Computed values

CsLiCeTe3 [P21/m] was studied in r²SCAN+rVV10 shifted to the HSE06 gap, where its calculated absorption onset energy minus bandgap equals 0.24 eV, its direct absorption edge (α = 10 μm⁻¹) equals 1.82 eV, its direct optical absorption coefficient α at λ = 589 nm equals 19 per μm and its ideal solar cell efficiency for a 0.5 μm thick absorber with direct absorption only equals 26.3 %.